We ran LAK on La3Al [Pm-3m] (r2SCAN structure) (remark: the lattice has imaginary phonons at 295 K in one or more functionals) and found that its Sharvin conductance per unit area through the (001) plane is 0.596 ×10¹⁵ S/m², its Sharvin conductance per unit area through the (110) plane is 0.623 ×10¹⁵ S/m² and its Sharvin conductance per unit area through the (111) plane is 0.629 ×10¹⁵ S/m².